Computed values

Calculations on wurtzite-type AlN with calcium substituted on 16.7% and hafnium on 16.7% of the cation sites ((0001) film, in-plane biaxial strain +3%, a single quasi-random Al32Ca8Hf8N48 configuration, best (lowest) unconstrained path found for reversing P in 48 f.u.) with r2SCAN+rVV10 yield a volume per cation site (at the transition state) of 24.70 Å³, a c/a ratio (at the transition state) of 1.455 and a computed band gap (at the transition state) of 2.44 eV.

Calculations on the polar Pca2₁ phase of HfO2 with 3.12 cat.% Si and 3.12 cat.% Ti (stress-free, one Hf30SiTiO64 SQS, homogeneous ferroelectric reversal, oxygen shifting across the cation planes via the Pbcm phase) with r2SCAN+rVV10 yield a volume per cation site (at the transition state) of 32.17 Å³ and a computed band gap (at the transition state) of 3.39 eV.

With r2SCAN+rVV10, we obtain for ZrO2 (polar orthorhombic Pca2₁) doped with La on 6.25% of the cation sublattice and charge-balanced by vacancies on 1.56% of O sites ((001) film, in-plane biaxial strain +3%, a single quasi-random Zr30La2O63 configuration, best (lowest) unconstrained path found for reversing P in 32 f.u.) a volume per cation site (at the transition state) of 36.21 Å³ and a computed band gap (at the transition state) of 3.85 eV.

With r2SCAN+rVV10, we obtain for Hf0.5Zr0.5O2 (polar orthorhombic Pca2₁) doped with Mg on 6.25% of the cation sublattice and charge-balanced by vacancies on 3.12% of O sites (Hf15Zr15Mg2O62 SQS supercell, one configuration, matched to the polar phase's (001) plane at -2% biaxial strain, own lowest-energy orientation) a volume per cation site of 33.22 Å³ and a mean in-plane stress (positive if tensile) of -2.4 GPa.